Computed values

PtAu4Cu5 [#123], (101) surface, film thickness 11.0 Å | DFT (PBEsol) (remark: doubtful) | N(E) within ~0.2 eV of E_F: 0.412 states/eV per atom
Ti2Ru [I4/mmm], (100) surface, 7.6 Å film | DFT (PBEsol) | N(E) within ~0.2 eV of E_F: 1.045 states/eV per atom
Hf2GaN [R-3m], (11-20) surface, 7.9 Å film | DFT (PBEsol) | N(E) within ~0.2 eV of E_F: 0.499 states/eV per atom
Ca2MgPd2 [#71], (100) surface, film thickness 4.3 Å | vdW-DF-cx | N(E) within ~0.2 eV of E_F: 0.400 states/eV per atom
Hf5RuRh4, (110) thin film, ca. 9 Å thick, outermost rhodium exchanged for nickel | DFT (r2SCAN) | N(E) within ~0.2 eV of E_F: 0.849 states/eV per atom
ZrCu2Zn [Fm-3m], (110) surface, 10.8 Å film | DFT (r2SCAN) | N(E) within ~0.2 eV of E_F: 0.417 states/eV per atom
Au7Ag2In2 [C2/m], (110) surface, 6.2 Å film | DFT (PBEsol) (remark: doubtful: the cells may differ in a second way, such as a distortion that only some of them made, so their differences needn't come from the stated change) | N(E) within ~0.2 eV of E_F: 0.352 states/eV per atom
Ta4N5, (100) thin film, around 14 Å in thickness | hybrid DFT (HSE06) | N(E) within ~0.2 eV of E_F: 0.219 states/eV per atom
WIr2In [P4/mmm], (110) surface, 16.1 Å film | r²SCAN+SOC | N(E) within ~0.2 eV of E_F: 0.483 states/eV per atom
Hf2Al [#140], (100) surface, film thickness 10.1 Å | hybrid DFT (HSE06) | N(E) within ~0.2 eV of E_F: 0.610 states/eV per atom
YbCr2Si2 [#139] | OFR2 (remark: 4f moments left out) | N(E) within ~0.2 eV of E_F: 0.710 states/eV per atom | spin polarisation near the Fermi level: 20.98 % | largest single-site spin moment (m_max): 0.121 μ_B
SrIrSi [#198], (001) surface, film thickness 9.7 Å | hybrid DFT (HSE06) | N(E) within ~0.2 eV of E_F: 0.327 states/eV per atom
Sc5IrPt4 [P4/mmm] | DFT (r2SCAN) | N(E) within ~0.2 eV of E_F: 0.521 states/eV per atom
MgRhZn, (001) film, about 14 Å thick (on the ordered crystal's own axes), with In for the outermost Mg | rev-vdW-DF2 | N(E) within ~0.2 eV of E_F: 0.476 states/eV per atom
Ba3SnCl2, (010) thin film, roughly 10 angstroms thick, using the ordered phase's crystallographic axes, outermost barium atoms replaced by lead | BLYP | N(E) within ~0.2 eV of E_F: 0.302 states/eV per atom
Ni2Cu3Al3 [P-62m], (10-10) surface, 5.6 Å film | DFT (PBEsol) | N(E) within ~0.2 eV of E_F: 0.605 states/eV per atom
PtPdCu2 [Fm-3m], (110) surface, 10.5 Å film | DFT (r2SCAN) | N(E) within ~0.2 eV of E_F: 1.240 states/eV per atom
NbAu2 [#191], (10-10) surface, film thickness 8.0 Å | HSEsol+SOC | N(E) within ~0.2 eV of E_F: 0.633 states/eV per atom
B2 ScAg | DFT (r2SCAN) | N(E) within ~0.2 eV of E_F: 0.709 states/eV per atom | average Fermi velocity: 5.266 10⁵ m/s
NiSi2P3 [#44], (100) surface, film thickness 5.2 Å | DFT (PBEsol) | N(E) within ~0.2 eV of E_F: 0.537 states/eV per atom
Zr2CoSi2 [#12] | r²SCAN+rVV10 | N(E) within ~0.2 eV of E_F: 0.666 states/eV per atom
NbCrN [#129], (101) surface, film thickness 8.3 Å | HISS | N(E) within ~0.2 eV of E_F: 0.299 states/eV per atom
MgZrSn, (001) film, about 8 Å thick (on the ordered crystal's own axes), with Pb for the outermost Sn | DFT (PBEsol) | N(E) within ~0.2 eV of E_F: 0.769 states/eV per atom
Mg2LaZn4 [#139], (100) surface, film thickness 6.9 Å | r²SCAN+SOC (remark: doubtful) | N(E) within ~0.2 eV of E_F: 0.764 states/eV per atom
Ta5Rh4Pd [#123], (101) surface, film thickness 8.4 Å | vdW-DF-C09 | N(E) within ~0.2 eV of E_F: 0.851 states/eV per atom
Ni3Au2In2 [#166] | DFT (PBEsol) | N(E) within ~0.2 eV of E_F: 0.577 states/eV per atom
HfZrZn4 [#71], (100) surface, film thickness 4.3 Å | r²SCAN+SOC | N(E) within ~0.2 eV of E_F: 1.201 states/eV per atom
WPt3 [#59], (100) surface, film thickness 6.8 Å | hybrid DFT (HSE06) | N(E) within ~0.2 eV of E_F: 0.541 states/eV per atom
La2Ir2Pt2P3 [#119], (100) surface, film thickness 4.1 Å | SOGGA | N(E) within ~0.2 eV of E_F: 0.652 states/eV per atom
SrPdIn [Pnma], (001) surface, 12.7 Å film | vdW-DF-cx | N(E) within ~0.2 eV of E_F: 0.603 states/eV per atom
PdAuAg [#5], (100) surface, film thickness 9.2 Å | optB88-vdW (remark: doubtful) | N(E) within ~0.2 eV of E_F: 0.381 states/eV per atom
BaAuO2 [#166], (11-20) surface, film thickness 6.3 Å | BEEF-vdW | N(E) within ~0.2 eV of E_F: 1.742 states/eV per atom